First-principles data

Formula & Space group & Case & Functional & Remark & Result \\
\hline
electron attachment to an isolated Mn(OH)2 molecule with dissociation into neutral Mn(OH) and the OH⁻ anion & - & - & B2GP-PLYP-D3(BJ)//ωB97X-D3(BJ) & not checked against measurements & thermochemical reaction threshold ΔE(0 K) 2.62 eV \\
polar o-phase (Pca21) ZrO2 (110) film with 4 layers of metal ions and vacuum on both sides & - & polar axis along c, clean surfaces & r²SCAN+rVV10 & not checked against measurements & ECoN in cation layer 1 from the surface (mean of both sides) 5.3; ECoN in cation layer 2 from the surface (mean of both sides) 6.6 \\
amorphous HfO2 surface at a coverage of 6.7 OH per nm² & - & C atom (bonded to 2 H, O and C) of intact adsorbed EtOH, at a coverage of 0.84/nm² & HSE06 ΔSCF on r²SCAN+rVV10 geometries & its lab check passed, but had no case like this; one small patch, and a learned potential made the glass & C 1s core-electron binding energy (CEBE) from the adsorbate-free substrate's vacuum level on a scale anchored to one measured line 291.48 eV \\
surface reaction CHCHCHCHCH_ads → CHCHCH_ads + C2H2_ads over Cu(111) & - & - & rev-vdW-DF2 & this method missed its lab check & activation barrier relative to the adsorbed reactant 1.37 eV \\
CH3CHC(O)CHCHCHC adsorbed on Ir(111) & - & - & rev-vdW-DF2 & - & net Bader charge of the adsorbate -0.72 e; ΔΦ_ads at an area of 1.03 nm² per adsorbate -1.02 eV; highest adsorbate normal-mode frequency (harmonic approximation) 3054 1/cm \\
La- and Nb-codoped o-Hf0.5Zr0.5O2 (Pca2₁), La at 12.5% and Nb at 12.5% of the cation sublattice & - & all stresses relaxed to zero, one SQS model Hf12Zr12La4Nb4O64, homogeneous (not domain-wall) switching with polar and spacer layers swapped & HSE06 on r²SCAN+rVV10 geometries & not checked against measurements & polarization switching barrier 7.4 meV per formula unit \\
low-density a-InGaZnO4 model with ρ = 4.75 g·cm⁻³ & - & H atom (of a hydroxyl; nearest O at 0.993 and 1.84 Å; its O has Zn at 2.01 Å (which has 4 O), Ga at 2.15 Å (5 O), In at 2.30 Å (5 O)) at interstitial H (charge +1; as a hydroxyl; nearest metals Zn at 2.5 Å, Ga at 2.6 Å, Zn at 2.6 Å, In at 2.6 Å and In at 2.8 Å) & HSE06 on r²SCAN geometries & such values missed their lab check, which had only other elements; a learned potential made the glass & ²H quadrupole coupling C_Q (eQV_zz/h) 0.216 MHz; EFG asymmetry parameter η 0.02 \\
GaAl7N8 & Cm, monoclinic & substitutional ruthenium impurity at the gallium site, ordered phase of the alloy & DD-RSH-CAM & less sure for a partly filled d or f shell & (2+/3+) CTL above the VBM 0.31 eV; (2+/3+) CTL below the CBM 5.67 eV; (1+/2+) CTL above the VBM 1.18 eV; (1+/2+) CTL below the CBM 4.80 eV; (0/1+) CTL above the VBM 3.20 eV; (0/1+) CTL below the CBM 2.78 eV \\
amorphous SiBCN (hydrogen content 8 at.%, cell composition Si28B24N54C8H10) & - & reaction B-C + NH3 → B-NH2 + H-C of one molecule with one B-C bond, one representative bond, d(B–C) = 1.62 Å, attacked B bound to 2 N + 1 C, leaving C to 3 B + 1 Si, angles to the bond at C = 104°, 113°, 133° & r²SCAN+rVV10 & the glass is a bond-switching model; other bonds change too; this glass's gap and easiest reactions may be those of defects & zero-point shift in the energy of the molecular precursor state at the bond (free gas and empty glass as reference) 0.16 eV \\
amorphous phase of In-Ga-Zn-O with 5:1:6 cation stoichiometry & - & O atom (bonded to 2 In and 2 Zn; 3.20 Å from the defect) at an O vacancy (charge +2; the missing O was bonded to 1 In and 3 Zn; nearest metals Zn at 2.0 Å, In at 2.3 Å, Zn at 2.4 Å, Zn at 2.5 Å and In at 3.6 Å) & HSE06 on r²SCAN geometries & such values missed their lab check; a learned potential made the glass & ¹⁷O quadrupolar coupling constant C_Q -1.27 MHz \\
a 2-atom Ir cluster on β-Si3N4(10-10) with 4.5 NH2 and 4.5 NH per nm² & - & lowest form found, unreacted with the surface & rev-vdW-DF2 & the same calculation in r2SCAN+rVV10 missed its lab check; an atom lies within the surface; a lower flat form between the capping groups may have been missed; rests on an intact structure that is metastable against reacting with the surface & energy released per atom when isolated adatoms aggregate into the cluster (positive if exothermic) 1.08 eV; E_(N−1) + E1 − EN (adsorbed clusters and isolated adatom) 2.16 eV \\
amorphous SiO2 surface at a coverage of 4.1 OH per nm² & - & N atom (in C12H31MoN4; bonded to C and Mo; accepting an H bond from O; one of 2 alike) of reacted Mo(NtBu)2(NMe2)2 (turned into C12H31MoN4 (with H from the slab, on O)), at a coverage of 0.34/nm² & HSE06 ΔSCF on r²SCAN+rVV10 geometries & not checked against measurements; one small patch, and a learned potential made the glass; the surface is metastable, as it has a lower form; other products may be lower & core-level N 1s binding-energy shift (relative to N bonded to C and Mo in gaseous Mo(NtBu)2(NMe2)2) 0.18 eV \\
elementary step CH2N(CH2)CHCH* → CH2NCH2* + C2H2* on Ni-terminated δ-phase Ni2Si(100) (b < a < c setting) & - & - & rev-vdW-DF2 & not checked against measurements & ΔE of reaction with adsorbates at infinite separation -0.01 eV \\
amorphous phase of In-Ga-Zn-O with 2:1:2 cation stoichiometry & - & O atom (neighbours Ga at 1.85 Å (which has 4 O), Zn at 1.99 Å (5 O), In at 2.19 Å (6 O)), undefected host, quenched structure no. 3 & r²SCAN ΔSCF & not checked against measurements; a learned potential made the glass & O 1s core-level binding energy shift relative to the O average in the defect-free film -0.55 eV \\
Ge-alloyed polar Pca2₁ ZrO2 with Ge on 6.25% of cation sites & - & εxx = εyy = +3% referred to the polar phase's (001) plane, this phase's own lowest-energy orientation, one SQS realization, Zr30Ge2O64 & r²SCAN+rVV10 & not checked against measurements & min(apc, bpc, cpc) 4.957 Å; second-longest pseudocubic lattice parameter 5.193 Å; longest edge of the pseudocubic cell 5.455 Å \\
clean Ru(0001) & - & reaction Hf(NO3)4 → Hf(NO3)4* (between the inhibitors) at a full inhibitor layer of (dimethylamino)trimethylsilane (bound by SiMe3(NMe2) → SiC5H14N* + ½ H2; 1.9 per nm²), supercell area of 1.57 nm² & rev-vdW-DF2//r²SCAN+rVV10 & not checked against measurements; other bonds change too; the inhibitors move aside, over an unknown barrier & reaction energy to the adsorbed products, relative to the separated reactants -4.56 eV \\